Simulation summary

GGA-PBEsol predicts that C_i at the Σ5 (310)[001] STGB in fcc Cu (0 K tensile test normal to the GB at fixed cross section, one C solute per 0.20 nm² of GB, bicrystal model with 40 sites, 3.6 Å smallest width and 12 Å GB spacing, elongation relative to the clean bicrystal, tension positive) (remark: not fully relaxed) has a normal stress (at 17.25% strain) of 12.0 GPa.